DFT results

## bare MgO(100) surface, top Mg atom (originally bonded to 5 O) carrying 2 dmae (the surface has 2 H on its O atoms; dmae = 2-dimethylaminoethoxide), 1.41 nm² cell
r²SCAN+rVV10 results
remark: a state may be metastable; crowded by its periodic images
Bader charge of the Mg atom: 1.74 e
total Bader charge of the ligands: -1.79 e
outward displacement of the Mg atom: 1.09 Å
length of the Mg atom's shortest bond to the surface: 1.96 Å
number of the Mg atom's remaining bonds to the surface: 2

## stibnite diantimony trisulfide, Mg_i defect
r²SCAN+rVV10 results
Bader charge of the Mg atom (defect charge +2): 1.67 e
Bader charge of the Mg atom (defect charge 0): 1.64 e

## MgF2(110), top Mg atom (originally bonded to 5 F) carrying 1 NH2 (the surface has 1 F fewer), 1.58 nm² cell
r²SCAN+rVV10 results
remark: a state may be metastable
Bader charge of the Mg atom: 1.79 e
total Bader charge of the ligands: -0.83 e
outward displacement of the Mg atom: 0.14 Å
length of the Mg atom's shortest bond to the surface: 2.02 Å
number of the Mg atom's remaining bonds to the surface: 5